| formula | symmetry | functional | hydrogenic donor ionization energy E<sub>D</sub> [meV] | donor Bohr radius [Å] | effective static dielectric constant seen by a point charge |
|---|---|---|---|---|---|
| Ca<sub>2</sub>HgSe<sub>3</sub> | Cc, no. 9 | r²SCAN+rVV10 | 64.1 | 12.4 | 9.4 |
| Ca<sub>3</sub>Al<sub>2</sub>As<sub>4</sub> | C2/c, no. 15 | DFT-PBEsol | 72.7 | 5.2 | 19.0 |
| Zn3Al2S6 | R3 | DFT (r2SCAN) | 59.0 | 15.4 | 8.0 |
| Mg<sub>3</sub>InGaO<sub>6</sub> | R3m, no. 160 | DFT (r2SCAN) | 79.5 | 10.8 | 8.4 |
| Be<sub>2</sub>PbSnP<sub>4</sub> | I-4, no. 82 | DFT (r2SCAN) | 23.8 | 20.5 | 14.5 |
| Cu<sub>2</sub>CdSiSe<sub>2</sub>S<sub>2</sub> | C2, no. 5 | DFT (r2SCAN) | 21.9 | 31.9 | 10.3 |
| chalcopyrite LiGaTe2 | I-42d | r²SCAN+rVV10 | 118.4 | 6.7 | 9.0 |
| Cd<sub>4</sub>Te<sub>3</sub>S | Pmm2, no. 25 | r²SCAN+rVV10 | 13.2 | 52.1 | 10.5 |
| Cd4ZnSe5 | R3m | r²SCAN+rVV10 | 14.2 | 50.7 | 10.0 |
| Sr3Sc2O6 | I4/mmm | DFT (r2SCAN) | 138.1 | 2.8 | 23.5 |
| In3AlP4 | I-42m | DFT (r2SCAN) | 12.8 | 47.9 | 11.7 |
| K<sub>3</sub>BiO<sub>4</sub> | P-1, no. 2 | DFT (r2SCAN) | 215.5 | 4.6 | 8.2 |